DFT results

Task: estimate the binary-encounter-Bethe (BEB) theory on Hartree-Fock orbitals with an ωB97M-V threshold result for gaseous InMe2(CF3) (name: dimethyl(trifluoromethyl)indium) (remark: not checked against measurements).
Answer: total ionization cross section at an incident electron energy of 10 eV 0.0231 Å², total ionization cross section at an incident electron energy of 12 eV 0.395 Å², total ionization cross section at an incident electron energy of 15 eV 1.07 Å², total ionization cross section at an incident electron energy of 20 eV 3.39 Å², total ionization cross section at an incident electron energy of 30 eV 7.53 Å² and total ionization cross section at an incident electron energy of 50 eV 11.8 Å²

Q: What does binary-encounter-Bethe (BEB) theory on Hartree-Fock orbitals with an ωB97M-V threshold give for gaseous SnH3(SiMe3) (name: trihydrido(trimethylsilyl)tin) (remark: not checked against measurements)?
A: The total ionization cross section at an incident electron energy of 10 eV is 0.204 Å², the total ionization cross section at an incident electron energy of 12 eV is 0.764 Å², the total ionization cross section at an incident electron energy of 15 eV is 2.71 Å², the total ionization cross section at an incident electron energy of 20 eV is 6.96 Å², the total ionization cross section at an incident electron energy of 30 eV is 12.7 Å² and the total ionization cross section at an incident electron energy of 50 eV is 16.6 Å².

Q: What does binary-encounter-Bethe (BEB) theory on Hartree-Fock orbitals with an ωB97M-V threshold give for gaseous Mg(OH)(OMe) (name: hydroxo(methoxo)magnesium) (remark: not checked against measurements)?
A: The total ionization cross section at an incident electron energy of 10 eV is 0.0627 Å², the total ionization cross section at an incident electron energy of 12 eV is 0.498 Å², the total ionization cross section at an incident electron energy of 15 eV is 1.44 Å², the total ionization cross section at an incident electron energy of 20 eV is 3.29 Å², the total ionization cross section at an incident electron energy of 30 eV is 6.04 Å² and the total ionization cross section at an incident electron energy of 50 eV is 8.43 Å².

Q: What does binary-encounter-Bethe (BEB) theory on Hartree-Fock orbitals with an ωB97M-V threshold give for gaseous In(CH2SiMe3)Cl2 (name: dichloro(trimethylsilylmethyl)indium) (remark: not checked against measurements)?
A: The total ionization cross section at an incident electron energy of 10 eV is 0.00699 Å², the total ionization cross section at an incident electron energy of 12 eV is 0.300 Å², the total ionization cross section at an incident electron energy of 15 eV is 2.60 Å², the total ionization cross section at an incident electron energy of 20 eV is 8.17 Å², the total ionization cross section at an incident electron energy of 30 eV is 15.8 Å² and the total ionization cross section at an incident electron energy of 50 eV is 22.2 Å².

Task: estimate the binary-encounter-Bethe (BEB) theory on Hartree-Fock orbitals with an ωB97M-V threshold result for gaseous Si(CF3) (name: (trifluoromethyl)silicon) (remark: not checked against measurements).
Answer: total ionization cross section at an incident electron energy of 10 eV 0.289 Å², total ionization cross section at an incident electron energy of 12 eV 0.665 Å², total ionization cross section at an incident electron energy of 15 eV 1.32 Å², total ionization cross section at an incident electron energy of 20 eV 2.34 Å², total ionization cross section at an incident electron energy of 30 eV 4.45 Å² and total ionization cross section at an incident electron energy of 50 eV 6.51 Å²

Q: What does binary-encounter-Bethe (BEB) theory on Hartree-Fock orbitals with an ωB97M-V threshold give for gaseous B(OH)2 (name: dihydroxoboron) (remark: not checked against measurements)?
A: The total ionization cross section at an incident electron energy of 10 eV is 0.158 Å², the total ionization cross section at an incident electron energy of 12 eV is 0.346 Å², the total ionization cross section at an incident electron energy of 15 eV is 0.617 Å², the total ionization cross section at an incident electron energy of 20 eV is 1.44 Å², the total ionization cross section at an incident electron energy of 30 eV is 3.03 Å² and the total ionization cross section at an incident electron energy of 50 eV is 4.56 Å².

Task: estimate the binary-encounter-Bethe (BEB) theory on Hartree-Fock orbitals with an ωB97M-V threshold result for gaseous 1-C6H12 (name: 1-hexene) (remark: not checked against measurements).
Answer: total ionization cross section at an incident electron energy of 10 eV 0.0752 Å², total ionization cross section at an incident electron energy of 12 eV 0.404 Å², total ionization cross section at an incident electron energy of 15 eV 1.64 Å², total ionization cross section at an incident electron energy of 20 eV 4.90 Å², total ionization cross section at an incident electron energy of 30 eV 10.0 Å² and total ionization cross section at an incident electron energy of 50 eV 14.4 Å²

Q: What does binary-encounter-Bethe (BEB) theory on Hartree-Fock orbitals with an ωB97M-V threshold give for gaseous MoBr2(CO)2 (name: dibromodicarbonylmolybdenum) (remark: not checked against measurements; Hartree-Fock's electronic state may differ from DFT's)?
A: The total ionization cross section at an incident electron energy of 10 eV is 0.129 Å², the total ionization cross section at an incident electron energy of 12 eV is 0.741 Å², the total ionization cross section at an incident electron energy of 15 eV is 2.97 Å², the total ionization cross section at an incident electron energy of 20 eV is 6.52 Å², the total ionization cross section at an incident electron energy of 30 eV is 11.7 Å² and the total ionization cross section at an incident electron energy of 50 eV is 15.8 Å².

Q: What does binary-encounter-Bethe (BEB) theory on Hartree-Fock orbitals with an ωB97M-V threshold give for gaseous AsH2I (name: iodoarsine) (remark: not checked against measurements)?
A: The total ionization cross section at an incident electron energy of 10 eV is 0.179 Å², the total ionization cross section at an incident electron energy of 12 eV is 1.18 Å², the total ionization cross section at an incident electron energy of 15 eV is 3.05 Å², the total ionization cross section at an incident electron energy of 20 eV is 5.72 Å², the total ionization cross section at an incident electron energy of 30 eV is 8.64 Å² and the total ionization cross section at an incident electron energy of 50 eV is 10.2 Å².

Q: What does binary-encounter-Bethe (BEB) theory on Hartree-Fock orbitals with an ωB97M-V threshold give for gaseous Zr(CF3)(OMe)3 (name: trimethoxo(trifluoromethyl)zirconium) (remark: not checked against measurements; Hartree-Fock's electronic state may differ from DFT's)?
A: The total ionization cross section at an incident electron energy of 10 eV is 0.00280 Å², the total ionization cross section at an incident electron energy of 12 eV is 0.180 Å², the total ionization cross section at an incident electron energy of 15 eV is 1.28 Å², the total ionization cross section at an incident electron energy of 20 eV is 4.31 Å², the total ionization cross section at an incident electron energy of 30 eV is 10.6 Å² and the total ionization cross section at an incident electron energy of 50 eV is 17.1 Å².

Task: estimate the binary-encounter-Bethe (BEB) theory on Hartree-Fock orbitals with an ωB97M-V threshold result for gaseous FeH2(CO) (name: carbonyldihydridoiron) (remark: not checked against measurements; Hartree-Fock's electronic state may differ from DFT's; a ground state's spin is unsure).
Answer: total ionization cross section at an incident electron energy of 10 eV 0.109 Å², total ionization cross section at an incident electron energy of 12 eV 0.551 Å², total ionization cross section at an incident electron energy of 15 eV 1.44 Å², total ionization cross section at an incident electron energy of 20 eV 2.66 Å², total ionization cross section at an incident electron energy of 30 eV 4.64 Å² and total ionization cross section at an incident electron energy of 50 eV 6.24 Å²

Task: estimate the binary-encounter-Bethe (BEB) theory on Hartree-Fock orbitals with an ωB97M-V threshold result for gaseous SnH3(OMe) (name: trihydrido(methoxo)tin) (remark: not checked against measurements).
Answer: total ionization cross section at an incident electron energy of 10 eV 0.0193 Å², total ionization cross section at an incident electron energy of 12 eV 0.253 Å², total ionization cross section at an incident electron energy of 15 eV 1.25 Å², total ionization cross section at an incident electron energy of 20 eV 3.33 Å², total ionization cross section at an incident electron energy of 30 eV 6.42 Å² and total ionization cross section at an incident electron energy of 50 eV 8.79 Å²

Task: estimate the binary-encounter-Bethe (BEB) theory on Hartree-Fock orbitals with an ωB97M-V threshold result for gaseous AuMe(PF3) (name: methyl(trifluorophosphine)gold) (remark: not checked against measurements; Hartree-Fock's electronic state may differ from DFT's).
Answer: total ionization cross section at an incident electron energy of 10 eV 0.0937 Å², total ionization cross section at an incident electron energy of 12 eV 0.424 Å², total ionization cross section at an incident electron energy of 15 eV 1.45 Å², total ionization cross section at an incident electron energy of 20 eV 3.72 Å², total ionization cross section at an incident electron energy of 30 eV 7.72 Å² and total ionization cross section at an incident electron energy of 50 eV 11.6 Å²

Task: estimate the binary-encounter-Bethe (BEB) theory on Hartree-Fock orbitals with an ωB97M-V threshold result for gaseous NbH4 (name: niobium tetrahydride) (remark: not checked against measurements; Hartree-Fock's electronic state may differ from DFT's).
Answer: total ionization cross section at an incident electron energy of 10 eV 0.125 Å², total ionization cross section at an incident electron energy of 12 eV 0.283 Å², total ionization cross section at an incident electron energy of 15 eV 1.53 Å², total ionization cross section at an incident electron energy of 20 eV 3.47 Å², total ionization cross section at an incident electron energy of 30 eV 5.61 Å² and total ionization cross section at an incident electron energy of 50 eV 6.84 Å²

Q: What does binary-encounter-Bethe (BEB) theory on Hartree-Fock orbitals with an ωB97M-V threshold give for gaseous AgI (name: silver monoiodide) (remark: not checked against measurements; its ionization threshold is unsure; Hartree-Fock's electronic state may differ from DFT's)?
A: The total ionization cross section at an incident electron energy of 10 eV is 0.919 Å², the total ionization cross section at an incident electron energy of 12 eV is 2.44 Å², the total ionization cross section at an incident electron energy of 15 eV is 4.29 Å², the total ionization cross section at an incident electron energy of 20 eV is 6.80 Å², the total ionization cross section at an incident electron energy of 30 eV is 9.62 Å² and the total ionization cross section at an incident electron energy of 50 eV is 11.2 Å².

Task: estimate the binary-encounter-Bethe (BEB) theory on Hartree-Fock orbitals with an ωB97M-V threshold result for gaseous LiBr (name: lithium bromide) (remark: not checked against measurements).
Answer: total ionization cross section at an incident electron energy of 10 eV 0.377 Å², total ionization cross section at an incident electron energy of 12 eV 1.60 Å², total ionization cross section at an incident electron energy of 15 eV 3.23 Å², total ionization cross section at an incident electron energy of 20 eV 5.07 Å², total ionization cross section at an incident electron energy of 30 eV 6.79 Å² and total ionization cross section at an incident electron energy of 50 eV 7.51 Å²